- ordered Ga₀.₄Al₀.₆ (R3̄m, No. 166): MGGAC near-Fermi-level density of states (DOS, window half-width ≈ 0.2 eV) 0.343 states/eV per atom
- InIr (C2/m, No. 12), (100) slab, 12.0 Å thick film: r2SCAN near-Fermi-level density of states (DOS, window half-width ≈ 0.2 eV) 0.561 states/eV per atom
- AlAu₂Ca₂ (C2/c, No. 15), (100) slab, 9.8 Å thick film: HSE06 near-Fermi-level density of states (DOS, window half-width ≈ 0.2 eV) 0.380 states/eV per atom
- Ni₅Pt₄ (I4/mmm, No. 139), (100) slab, 7.8 Å thick film: PBEsol near-Fermi-level density of states (DOS, window half-width ≈ 0.2 eV) 1.659 states/eV per atom, spin polarisation of the electronic states near the Fermi level -60.64 %, largest on-site spin moment 0.878 μB
- Rh₃Mn₂Sb (P3̄m1, No. 164), (101̄0) slab, 7.5 Å thick film: HSE06 near-Fermi-level density of states (DOS, window half-width ≈ 0.2 eV) 0.408 states/eV per atom, spin polarisation of the electronic states near the Fermi level -23.23 %, largest on-site spin moment 4.418 μB
- SnInCu₂ (Pmmn, No. 59), (100) slab, 8.2 Å thick film: r2SCAN (remark: doubtful) near-Fermi-level density of states (DOS, window half-width ≈ 0.2 eV) 0.436 states/eV per atom
- Pd₃Ta, (10-10) film, approximately 14 Å in thickness, {10-10}-oriented with respect to the parent hexagonal axes: PBEsol near-Fermi-level density of states (DOS, window half-width ≈ 0.2 eV) 0.605 states/eV per atom
- Pd5Ge (C2/m), (110) surface, 8.9 Å film: PBEsol near-Fermi-level density of states (DOS, window half-width ≈ 0.2 eV) 0.725 states/eV per atom
- TaSiP (P4/nmm, No. 129): HISS near-Fermi-level density of states (DOS, window half-width ≈ 0.2 eV) 0.165 states/eV per atom
- ZnCuScMg (F4̄3m, No. 216): v2-sregTM near-Fermi-level density of states (DOS, window half-width ≈ 0.2 eV) 0.526 states/eV per atom, ⟨vF⟩ 5.311 10⁵ m/s
- Ga₂PtMg₆ (P6̄2m, No. 189), (101̄0) slab, 13.4 Å thick film: r2SCAN (remark: doubtful) near-Fermi-level density of states (DOS, window half-width ≈ 0.2 eV) 0.334 states/eV per atom
- Sr3PdSn3Bi2 (P-62m), (10-10) surface, 21.2 Å film: PBEsol near-Fermi-level density of states (DOS, window half-width ≈ 0.2 eV) 0.420 states/eV per atom
- CrNi2 (I4/mmm), (001) surface, 10.7 Å film: r2SCAN near-Fermi-level density of states (DOS, window half-width ≈ 0.2 eV) 1.206 states/eV per atom
- IrSi (P2₁/c, No. 14), (010) slab, 15.9 Å thick film: HISS near-Fermi-level density of states (DOS, window half-width ≈ 0.2 eV) 0.137 states/eV per atom
- Sr4Ca3Zn2 (C2/m), (010) surface, 8.5 Å film: r2SCAN near-Fermi-level density of states (DOS, window half-width ≈ 0.2 eV) 1.182 states/eV per atom
- Y₃Ca (P6₃/mmc, No. 194), (101̄1) slab, 8.5 Å thick film: LDA near-Fermi-level density of states (DOS, window half-width ≈ 0.2 eV) 2.219 states/eV per atom
- YNi2Cu (R-3m), (11-20) surface, 8.1 Å film: SOGGA near-Fermi-level density of states (DOS, window half-width ≈ 0.2 eV) 0.639 states/eV per atom
- Zn₂ZrSc (Cmcm, No. 63), (010) slab, 4.7 Å thick film: r2SCAN near-Fermi-level density of states (DOS, window half-width ≈ 0.2 eV) 1.297 states/eV per atom
- PdIrNb₂Si₂ (Pmc2₁, No. 26), (010) slab, 22.0 Å thick film: r2SCAN+D3(BJ)-ATM near-Fermi-level density of states (DOS, window half-width ≈ 0.2 eV) 0.611 states/eV per atom
- ZrHf₂Mg (P4mm, No. 99), (110) slab, 8.8 Å thick film: r2SCAN near-Fermi-level density of states (DOS, window half-width ≈ 0.2 eV) 0.943 states/eV per atom
- Ti₂Te₂P (R3̄m, No. 166), sheet, 2-layer: rev-vdW-DF2 near-Fermi-level density of states (DOS, window half-width ≈ 0.2 eV) 0.473 states/eV per atom
- Ti3Ir2In3 (P-62m), (10-10) surface, 19.0 Å film: r2SCAN near-Fermi-level density of states (DOS, window half-width ≈ 0.2 eV) 0.477 states/eV per atom
- HfNiSi2 (P4/nmm), (100) surface, 14.6 Å film: r2SCAN near-Fermi-level density of states (DOS, window half-width ≈ 0.2 eV) 0.529 states/eV per atom
- SrRhCoSi2 (I-4m2), (100) surface, 4.0 Å film: PBEsol near-Fermi-level density of states (DOS, window half-width ≈ 0.2 eV) 0.834 states/eV per atom